Computed values

Q: What does LDA give for Mo-site In (InMo) (next to 2 Mo, 5 Se and 1 Te) in ordered MoSe1.5Te0.5 [Pm] (1 in 8) (remark: doubtful: it includes the strain energy of another functional's geometry)?
A: The ΔE_sub is 1.83 eV.

Q: What does MACE-MPA-0 (machine-learned potential) give for Ba-site Cs (CsBa) in BaCa3Ir [R-3m] (1 in 7)?
A: The ΔE_sub is 0.46 eV.

Task: estimate the LAK result for Al-site Cd (CdAl) (site 6 of 10) in AgAl5 [P3m1] (1 in 40) (remark: doubtful: it includes the strain energy of another functional's geometry).
Answer: ΔE_sub 1.03 eV

Q: What does optB86b-vdW give for Sb-site Ca (CaSb) (6-fold site) in Sb4Te3 [R-3m] (1 in 16) (remark: doubtful: it includes the strain energy of another functional's geometry)?
A: The ΔE_sub is -2.90 eV.

Q: What does rMS-RPBEl give for Br-site I (IBr) in ThBrCl [P2_1/m] (1 in 8) (remark: doubtful: it includes the strain energy of another functional's geometry)?
A: The ΔE_sub is 0.57 eV.

Q: What does HSE06 give for Ag substituting for Sn in chalcopyrite CdSnAs2 [I-42d] (1 in 8) (remark: doubtful: it includes the strain energy of another functional's geometry)?
A: The ΔE_sub is 2.77 eV.

Task: estimate the r²SCAN result for Au-site Ge (GeAu) in TiAu4 [C2/m] (1 in 24).
Answer: ΔE_sub 1.33 eV

Q: What does PBEsol give for S-site Te (TeS) (site 2 of 2) in Cu2B2S3Se [C2] (1 in 12)?
A: The ΔE_sub is 1.73 eV.